Computed values

According to r2SCAN, a neutral Mg vacancy (site 2 of 5) in Mg5Zn3O8 in P3m1 (48-atom cell) has a net spin moment of the cell of 1.999 μB and a largest spin moment on one atom of 0.222 μB.
At the PBEsol level, an Ir substitutional on Nb (IrNb) in Ba2LaNbO6 in C2/m, No. 12 (1 out of 4) shows a net spin moment of the cell of 2 μB.
According to r2SCAN, a Hf substitutional on Ba (HfBa) in cubic BaO3Zr in Pm-3m, No. 221 (1 out of 8) (remark: doubtful: the moment doesn't fit the electron count, so bands are partly filled on this k-mesh) has a net spin moment of the cell of 1.172 μB and a largest spin moment on one atom of 0.480 μB.
According to r2SCAN, a Sn substitutional on Al (SnAl) in AlBaLaS4 in P21/m, No. 11 (1 out of 4) has a net spin moment of the cell of 1 μB and a largest spin moment on one atom of 0.183 μB.
According to rev-vdW-DF2, an I substitutional on S (IS) in Al4SSe2Te in P3m1, No. 156 (1 out of 4) (remark: doubtful) has a net spin moment of the cell of 0.125 μB and a largest spin moment on one atom of 0.005 μB.
At the LAK level, a Zn substitutional on Ge (ZnGe) in orthorhombic GeMgN2 in Pna21, No. 33 (1 out of 8) shows a net spin moment of the cell of 2 μB and a largest spin moment on one atom of 0.372 μB.
At the LDA+U level, a Fe substitutional on Sn (FeSn) in Ruddlesden–Popper Ba3O7Sn2 (1 out of 4) shows a net spin moment of the cell of 3.999 μB and a largest spin moment on one atom of 3.640 μB.
At the HSEsol level, a neutral missing Te atom (Va(Te)) (site 5 of 7) in SeTe7V3W in Cm, No. 8 (36-atom supercell) shows a net spin moment of the cell of 11.01 μB and a largest spin moment on one atom of 1.934 μB.
According to r2SCAN, a Sb substitutional on S (SbS) (next to 1 Hg and 3 Zn) in Cd2HgS6Zn3 in P3m1, No. 156 (1 out of 18) (remark: doubtful: the moment doesn't fit the electron count, so bands are partly filled on this k-mesh) has a net spin moment of the cell of 0.556 μB and a largest spin moment on one atom of 0.140 μB.
According to r²SCAN+rVV10, a Ge substitutional on Bi (GeBi) (site 2 of 2) in BaBiO3 in R3, No. 146 (1 out of 8) has a net spin moment of the cell of 1 μB and a largest spin moment on one atom of 0.135 μB.
According to r2SCAN, a neutral missing P atom (VP) in Al2InNP2 in Imm2, No. 44 (30-atom supercell) has a net spin moment of the cell of 1 μB and a largest spin moment on one atom of 0.107 μB.
According to PBEsol, a P substitutional on Te (PTe) (site 1 of 4) in Cd4STe4Zn in R3m, No. 160 (1 out of 16) (remark: doubtful) has a net spin moment of the cell of 0.486 μB and a largest spin moment on one atom of 0.055 μB.
According to r2SCAN, a neutral missing Se atom (VSe) (site 2 of 2) in ordered SrS0.2Se0.8 in I4/mmm, No. 139 (30-atom supercell) has a net spin moment of the cell of 0.000 μB and a largest spin moment on one atom of 0.000 μB.
According to rVV10, In substituting for Pb in SbPbF7 in P-1 (1 in 4) has a net spin moment of the cell of 1 μB and a largest spin moment on one atom of 0.234 μB.
At the PBEsol level, a Ce substitutional on Sr (CeSr) in rock-salt OSr (1 out of 16) (remark: doubtful: the moment doesn't fit the electron count, so bands are partly filled on this k-mesh) shows a net spin moment of the cell of 1.78 μB and a largest spin moment on one atom of 0.924 μB.
At the PBEsol level, an Al substitutional on Ni (AlNi) in BiF5Ni in C2/c, No. 15 (1 out of 4) (remark: not the ground state) shows a net spin moment of the cell of 5 μB and a largest spin moment on one atom of 1.457 μB.